First-principles data

We ran PBE on InCu7O4 (C2/m) and found that its hole mass (harmonic mean over directions) is 1.462 m_e, its shear modulus (Hill average) is 8.16 GPa, its Young's modulus (Hill average) is 23.66 GPa, its Poisson's ratio (Hill average) is 0.451 and its longitudinal speed of sound in a polycrystal is 3.941 km/s.
When Al4 Ga1 P5 (R3m) is calculated with PBEsol, the hole mass (harmonic mean over directions) is 0.315 m_e.
We ran PBEsol on ScInN2 (R3m) and found that its hole mass (harmonic mean over directions) is 0.940 m_e.
When Al2 In1 O6 Sc1 (P$\bar{3}$m1) (pressurized to 6 GPa) is calculated with LDA, the hole mass (harmonic mean over directions) is 1.550 m_e.
When β-Ge$_3$N$_4$ (+2% strain along [0001], no Poisson relaxation) is calculated with PBE, the hole mass (harmonic mean over directions) is 1.702 m_e, the energy relative to the unstrained cell is 5.709 meV/atom and the uniaxial stress, positive in tension is 7.273 GPa.
When S3 Se3 Sn8 Te2 (Pm) is calculated with revTPSS, the hole mass (harmonic mean over directions) is 0.340 m_e.
When Ba1 Fe2 O6 Ti1 (R3) is calculated with PBEsol (remark: doubtful), the hole mass (harmonic mean over directions) is 1.868 m_e.
We ran PBEsol on Ge5 Si7 (Cm) ((001) in-plane biaxial strain of +0.5%) and found that its hole mass (harmonic mean over directions) is 0.165 m_e.
When La1 O3 Sc1 (I4/mcm) is calculated with PBEsol, the hole mass (harmonic mean over directions) is 0.768 m_e.
We ran PBEsol on Lu2GaAlO6 (Cm) (remark: doubtful) and found that its hole mass (harmonic mean over directions) is 1.681 m_e.
We ran PBE+D3(BJ) on SnSSe (P3m1) (-1.6% biaxial strain in the (0001) plane) (remark: doubtful: the gap is so narrow that the bands may be inverted) and found that its hole mass (harmonic mean over directions) is 0.567 m_e.
When Cd1 Mg1 Te4 Zn2 (Pm) ((001) in-plane biaxial strain of -2.25%) is calculated with PBE+D3, the hole mass (harmonic mean over directions) is 0.246 m_e.
When Al1 Nb1 O4 (P2$_1$/c) is calculated with r2SCAN, the hole mass (harmonic mean over directions) is 1.607 m_e.
When Ga1 O3 Sc1 (R32) is calculated with LDA (remark: doubtful), the hole mass (harmonic mean over directions) is 1.427 m_e.
When Ca1 O6 Sr1 Zr2 (Imm2) is calculated with PBEsol (remark: doubtful), the hole mass (harmonic mean over directions) is 0.860 m_e.
We ran AM05 on Sr2HfZrO6 (P4/mmm) (on the lattice of Sr2HfTiO6) (remark: doubtful) and found that its hole mass (harmonic mean over directions) is 1.162 m_e.
We ran LDA+U on Ag2 O6 Ti1 W1 (R3) (remark: doubtful) and found that its hole mass (harmonic mean over directions) is 1.891 m_e.
We ran LDA on SnGeO2 (Cmc21) and found that its hole mass (harmonic mean over directions) is 0.893 m_e.
When Zn2InAl3O8 (Cm) is calculated with PBE (remark: doubtful), the hole mass (harmonic mean over directions) is 2.055 m_e.
When Al1 In5 P6 (P$\bar{4}$m2) ([001] axis strained uniaxially by +2.4%) is calculated with LAK, the hole mass (harmonic mean over directions) is 0.245 m_e.
When Al1 B2 In1 N4 (Pm) ((010) in-plane biaxial strain of +3%) is calculated with r2SCAN (remark: doubtful), the hole mass (harmonic mean over directions) is 0.451 m_e.
When Bi1 I1 O2 Sr1 (Cmcm) ([100] axis strained uniaxially by -1%) is calculated with PBEsol, the hole mass (harmonic mean over directions) is 1.610 m_e, the energy relative to the unstrained cell is 0.613 meV/atom and the uniaxial stress, positive in tension is -0.925 GPa.
We ran PBE on LiNbO3-type MgSiO$_3$ ((0001) in-plane biaxial strain of -2.4%) and found that its hole mass (harmonic mean over directions) is 1.696 m_e, its energy relative to the unstrained cell is 18.12 meV/atom and its mean in-plane stress, positive in tension is -14.11 GPa.
We ran PBE on Ag1 Na1 O6 Ta2 (R3) (remark: doubtful) and found that its hole mass (harmonic mean over directions) is 2.192 m_e.
We ran PBEsol on F2 Pb1 (P2$_1$2$_1$2$_1$) (+2.25% shear, axes [100] and [010]) (remark: doubtful) and found that its hole mass (harmonic mean over directions) is 2.915 m_e.
We ran rev-vdW-DF2 on I2 Mn1 (C2/m) ([010] axis strained uniaxially by +1.6%) and found that its hole mass (harmonic mean over directions) is 0.679 m_e, its largest spin moment on one atom is 4.301 μB, its energy relative to the unstrained cell is 1.073 meV/atom and its uniaxial stress, positive in tension is 0.661 GPa. Experimentally, unstrained I2 Mn1 (CdI2 type, P-3m1) has an ordered moment of 4.6 μB (for Mn, helimagnetic phase).
We ran vdW-DF-C09 on O6 Sn1 Sr2 Ti1 (P4/mmm) (pressurized to 8 GPa) (remark: doubtful) and found that its hole mass (harmonic mean over directions) is 1.221 m_e.
When N4 Pb1 Si2 (P2$_1$/m) is calculated with PBE, the hole mass (harmonic mean over directions) is 1.398 m_e.
We ran PBEsol on H2 Mg2 O5 Si1 (Imm2) ((001) in-plane biaxial strain of +1%) (remark: doubtful) and found that its hole mass (harmonic mean over directions) is 6.436 m_e.
When F2 O1 Pb2 (C2/m) (constrained to the Sn$_2$OF$_2$ lattice) is calculated with rev-vdW-DF2 (remark: doubtful), the hole mass (harmonic mean over directions) is 0.875 m_e.
We ran PBEsol on Al1 O3 Sc1 (R32) (R32 atomic arrangement with 88% mixed pairs) and found that its hole mass (harmonic mean over directions) is 1.235 m_e and its energy relative to the R32 order with 75% unlike pairs is 7.831 meV/atom.
When Ca1 O6 Pb1 Sn2 (P4/mmm) is calculated with r2SCAN (remark: doubtful), the hole mass (harmonic mean over directions) is 1.707 m_e.